{"formula": "GaAuS₂", "sg": "#9", "xc": "GGA-PBEsol", "speed of sound (shear waves, polycrystal) [km/s]": 1.635, "Debye temperature derived from elastic moduli [K]": 196.7}
{"formula": "SnGeO3", "sg": "R3", "xc": "r2SCAN+rVV10", "hole effective mass mh* harmonically averaged over directions [m_e]": 0.697, "ω_max(Γ) of the simulation cell [cm-1]": 679.6, "enthalpy of mixing ΔH_mix from the R3̄ end members Sn₂O₃ and Ge₂O₃ [meV per atom]": 18.38}
{"formula": "Al₅In₂P₇", "sg": "#160", "xc": "DFT-LDA", "average electron effective mass [m_e]": 0.34}
{"formula": "AuCu₂Na₃C₆", "sg": "#12", "xc": "r2SCAN+SOC", "hole effective mass mh* harmonically averaged over directions [m_e]": 1.388}
{"formula": "SrSe₂", "sg": "#15", "xc": "PBEsol+D3", "calculated energy band gap [eV]": 0.21}
{"formula": "Au₂Sr₂PSb", "sg": "#38", "xc": "MS-B86bl", "N(E) within ~0.4 eV of EF [states/eV per atom]": 0.217}
{"formula": "Zn₅Ca₂O₇", "sg": "#160", "xc": "r²SCAN", "cell volume per atom [Å3/atom]": 13.3}
{"formula": "SnSTe", "sg": "#186", "xc": "PET-OMAD-S (machine-learned potential)", "remark": "doubtful: it includes the strain energy of another functional's geometry", "formation energy from the elements [eV/atom]": -0.17}
{"formula": "B2 AlIr", "sg": "#221", "case": "(110) in-plane biaxial strain of +2.25%, no out-of-plane cell relaxation", "xc": "r²SCAN", "⟨dNN⟩ [Å]": 2.612, "shortest center-to-vertex distance in the Al coordination polyhedron [Å]": 2.612, "d_max from Al to its first coordination shell [Å]": 2.650}
{"formula": "Ti2CoAl3", "sg": "R-3m", "case": "at 4 GPa", "xc": "MS-PBEl", "N(E) within ~0.2 eV of EF [states/eV per atom]": 0.850}
{"formula": "Al₄InAs₄Sb", "sg": "#44", "xc": "DFT-LDA", "cell volume per atom [Å3/atom]": 24.5}
{"formula": "OsCsF₆", "sg": "#148", "case": "-3% [11̄00] uniaxial strain", "xc": "GAM", "magnetization M [μB/atom]": 0.38}
{"formula": "CrMn2Ni", "sg": "Fm-3m", "xc": "GGA-PBEsol", "remark": "doubtful", "cell volume per atom [Å3/atom]": 11.2}
{"formula": "In₇P₆Sb", "sg": "#160", "xc": "GFN1-xTB (tight binding)", "remark": "without LO-TO splitting", "highest phonon wavenumber at q = 0 (without LO–TO splitting) [cm-1]": 350}
{"formula": "HgZn3TeSe3", "sg": "Pm", "xc": "GGA-PBEsol", "Debye temperature derived from elastic moduli [K]": 218.4}
{"formula": "CsSrP", "sg": "P4/nmm", "xc": "SCAN", "calculated energy band gap [eV]": 1.64}
{"formula": "In2Sb2S3Te3", "sg": "R-3m", "case": "on the lattice of Bi2Sb2S3Te3", "xc": "rVV10", "softest optical mode frequency at q = 0 (negative if unstable) [cm-1]": -113.1}
{"formula": "Li₂K₂SSe", "sg": "#99", "xc": "r²SCAN", "cell parameter a [Å]": 4.403, "c-axis length [Å]": 7.099, "calculated density [g cm⁻³]": 2.451, "⟨dNN⟩ [Å]": 2.796, "average bond length from Li to its 4 closest atoms [Å]": 2.583}
{"formula": "Al₃Fe₂Ca", "sg": "#123", "case": "shear strain of +2.25% between the [110] and [001] directions", "xc": "MACE-MPA-0 (machine-learned potential)", "softest optical mode frequency at q = 0 (negative if unstable) [cm-1]": 122.4}
{"formula": "In₄P₃N", "sg": "#8", "xc": "DFT-LDA", "remark": "doubtful: it includes the strain energy of another functional's geometry", "formation energy from the elements [eV/atom]": -0.10}
{"formula": "MnYF₆", "sg": "#225", "xc": "DFT-LDA", "remark": "without LO-TO splitting", "highest phonon wavenumber at q = 0 (without LO–TO splitting) [cm-1]": 651}
{"formula": "Ga₃Ni₃RuFe₂Mn₃", "sg": "#44", "xc": "PET-OMat-S (machine-learned potential)", "speed of sound (shear waves, polycrystal) [km/s]": 3.001, "Debye temperature derived from elastic moduli [K]": 433.7}
{"formula": "Zn₃HgTe₃S", "sg": "#8", "xc": "r²SCAN", "formation energy from the elements [eV/atom]": -0.49}
{"formula": "PdSb₂", "sg": "#58", "case": "-1.2% [010] uniaxial strain", "xc": "r²SCAN", "softest optical mode frequency at q = 0 (negative if unstable) [cm-1]": 74.40}